| crystal | case | functional | remark | result |
|---|---|---|---|---|
| bare TiN(100) | bis(cyclopentadienyl)dihydridomolybdenum adsorbed on a full inhibitor layer of bis(dimethylamino)dimethylsilane (bound by SiMe2(NMe2)2 → SiC4H12N* + C2H6N*; 1.1 per nm²), 1.78 nm² cell | transition-state theory on r²SCAN+rVV10 | not checked against measurements; its electronic state is in doubt; with estimated vibrations | Arrhenius E_a for molecular desorption at 250 °C 0.60 eV; base-10 logarithm of the Arrhenius A factor for non-dissociative desorption in s⁻¹ at 250 °C 17.0; log10[k_des,mol (s⁻¹)] at 150 °C 9.9; log10[k_des,mol (s⁻¹)] at 250 °C 11.3; log10[k_des,mol (s⁻¹)] at 350 °C 12.2 |
| the gas-phase dissociative ionization e⁻ + FeF2(CO) → FeF(CO) + F⁺ + 2 e⁻ | - | B2GP-PLYP-D3(BJ)//ωB97X-D3(BJ) | not checked against measurements; spin-contaminated | thermochemical threshold E_th(0 K) 22.01 eV |